Calculated properties

r2SCAN ΔSCF on r2SCAN+rVV10 geometries predicts that a surface Hf atom (bonded to 6 O, and to Cl of the adsorbate; 1.1 Å below the adsorbate-free surface's top heavy atom; one of 2 alike) beside reacted AlCl3 (split into AlCl2 (on Hf and O) and Cl (on Hf)) on hydroxylated monoclinic HfO2(001), with 7.6 bridging OH per nm² (coverage 0.95 per nm²) (remark: its lab check passed, but had no case like this; other products may be lower; less sure for a transition metal in a compound) has a Hf 4f7/2 relative binding energy (substrate line set to zero) of -0.04 eV, an initial-state term of ΔEB(Hf 4f7/2) relative to the substrate line of -0.18 eV and a final-state relaxation term in BE(Hf 4f7/2) − BE(substrate Hf 4f7/2) of 0.14 eV.